{"formula": "oxygen on the nitrogen site near the interface of Si₃N₄ on polar-face Al₀.₂₅Ga₀.₇₅N", "case": "4.1 Å inside Al₀.₂₅Ga₀.₇₅N from interface 1, where its (0001) metal face meets Si₃N₄", "xc": "HISS", "remark": "one site in one model; a metastable level in HSE06; the same calculation in HSE06 missed its lab check", "trap energy E_T − E_V for the +1/0 transition, with respect to the Al₀.₂₅Ga₀.₇₅N valence band [eV]": 4.42, "trap energy E_T − E_V for the 0/-1 transition, with respect to the Al₀.₂₅Ga₀.₇₅N valence band [eV]": 4.33}
{"formula": "an Al vacancy near the interface of SiO2 on the polar faces of Al0.25Ga0.75N", "case": "1.4 Å into the Al0.25Ga0.75N from interface 2, the N face, (000-1), of Al0.25Ga0.75N against SiO2, at a site bonded to 4 N", "xc": "r2SCAN", "remark": "one site in one model; the same calculation in HSE06 missed its lab check", "trap energy E_T − E_V for the -1/-2 transition, with respect to the Al₀.₂₅Ga₀.₇₅N valence band [eV]": 1.62, "trap energy E_T − E_V for the -2/-3 transition, with respect to the Al₀.₂₅Ga₀.₇₅N valence band [eV]": 2.47}
{"formula": "Al₂O₃/Al₀.₂₅Ga₀.₇₅N(0001) interface with a nearby nitrogen vacancy", "case": "1.5 Å inside Al₀.₂₅Ga₀.₇₅N from interface 1, Al₂O₃/Al₀.₂₅Ga₀.₇₅N on the (0001) Ga face", "xc": "TASK", "remark": "one site in one model; a metastable level in HSE06; the defect moves or rebonds away from this site; the same calculation in HSE06 missed its lab check", "trap energy E_T − E_V for the +2/+1 transition, with respect to the Al₀.₂₅Ga₀.₇₅N valence band [eV]": 1.14}